[DFT-PBE] Na₃TaS₄ (sodium tetrathiotantalate) (space group R3c): modulus of rigidity (G) = 7.8 GPa, Young's modulus E = 20 GPa
[r²SCAN+rVV10] P₈Cl (space group C2/m): modulus of rigidity (G) = 19.2 GPa, Young's modulus E = 47.4 GPa
[r²SCAN+rVV10] beta-silver telluride: modulus of rigidity (G) = 13.5 GPa, Young's modulus E = 36.3 GPa
[DFT-PBE] LaAl₂Si₂ (space group P3̄m1): modulus of rigidity (G) = 39 GPa, Young's modulus E = 99 GPa